OsZr₈Hf₇O₃₂ (P1) / r²SCAN / average volume per atom: 11.3 Å3/atom
beta-lead monoxide / r²SCAN / magnitude of the exchange splitting of the conduction band edge: 0.00 eV / CB to CB+1 separation ΔE at the CBM k-point: 0.19 eV / minimum VB1–VB2 splitting over states near the VBM: 0.05 eV / lowest hole effective mass in any crystal direction: 3.23 m_0 / hole effective mass in the heaviest direction: 3.72 m_0 / energy separation between the VBM and the opposite-spin valence band edge: 0.00 eV
YTlTe₄ (P4/nbm) / r²SCAN / mass density: 6.57 g/cm3 / energy relative to competing phases: 17 meV/atom / cohesive energy of the solid: 3.37 eV atom⁻¹
GaYI (P-3m1) / r2SCAN+rVV10 / calculated bandgap energy: 0.00 eV
SrB₂O₄ (strontium metaborate) (Pbcn) / HSE / calculated lowest direct bandgap: 6.84 eV / mass density: 3.30 g/cm3 / energy relative to competing phases: 7 meV/atom
ordered Bi₂Se₁.₅S₁.₅ (Pmc2₁) / HSE / calculated bandgap energy: 1.70 eV
cubic PbZrO3 (Pm-3m) / r2SCAN, harmonic / minimum optical phonon frequency at q = 0 (r2SCAN, imaginary given as negative): -135 cm^-1 / frequency of the top phonon branch at Γ at the r2SCAN level, ignoring LO-TO splitting: 546 cm^-1 / minimum r2SCAN phonon frequency at cell-doubling zone-boundary points (negative if imaginary): -181 cm^-1 / largest imaginary phonon frequency (r2SCAN, given as negative, 0 if none): -181 cm^-1 / phonon cutoff frequency from r2SCAN: 841 cm^-1 / frequency of the octahedral tilting phonon from r2SCAN (imaginary values given as negative): -181 cm^-1
LiMgPtSb (F-43m) / r2SCAN+rVV10 / average volume per atom: 16.8 Å3/atom
Mg₂Ge₃O₈ (P6₃mc) / G0W0 from r2SCAN / calculated minimum direct gap minus fundamental gap from G0W0, excluding exciton binding: 0.04 eV
SnGe2O6 (Pbcn) / r2SCAN+rVV10 / magnetization M: 0.00 μ_B/atom
CuAsSe (010) surface (Pnma) / r²SCAN / E_vac − EF: 5.19 eV
perovskite CrCaO₃ / r2SCAN+U / magnetization M: 0.00 μ_B/atom